First-principles data

am-InGaZnO4 with a surface OH concentration of 6.9 per nm², surface Ga atom (bonded to 3 O, and to N of the adsorbate; 1.0 Å below the adsorbate-free surface's top heavy atom) beside reacted Ta(NMe2)5 (turned into C10H31N5Ta (with H from the slab, on Ga and O)), adsorbate coverage of 0.86 per nm²; PBEsol ΔSCF on r2SCAN+rVV10 geometries (remark: its lab check passed, but had no case like this; one small patch, and a learned potential made the glass; the surface is metastable, as it has a lower form; other products may be lower); Ga 2p3/2 chemical shift referenced to the substrate's own Ga 2p3/2 line 0.30 eV